Simulation summary

At the DFT (r2SCAN) level, HgSr2O2Br2 (C2/m) shows an elastic constant C11 of 82.0 GPa, an elastic constant C12 of 33.0 GPa, an elastic constant C13 of 32.7 GPa, an elastic constant C22 of 68.9 GPa, an elastic constant C23 of 28.7 GPa and an elastic constant C33 of 61.6 GPa. At the r2SCAN+rVV10 level, C6H14N4 (C2/c) shows an elastic constant C11 of 13.7 GPa, an elastic constant C12 of 10.7 GPa, an elastic constant C13 of 6.4 GPa, an elastic constant C22 of 11.8 GPa, an elastic constant C23 of 6.3 GPa and an elastic constant C33 of 50.2 GPa. At the r2SCAN+U level, Nb3VP6O24 (P1) shows an elastic constant C24 of 7.0 GPa, an elastic constant C25 of -3.4 GPa, an elastic constant C26 of -0.7 GPa, an elastic constant C34 of -0.6 GPa, an elastic constant C35 of -1.4 GPa and an elastic constant C36 of 0.8 GPa. At the DFT (r2SCAN) level, thorutite (Ti2ThO6) shows an elastic constant C44 of 93.7 GPa, an elastic constant C55 of 83.9 GPa, an elastic constant C66 of 47.8 GPa, an elastic constant C15 of 23.4 GPa, an elastic constant C25 of -3.8 GPa and an elastic constant C35 of -29.6 GPa.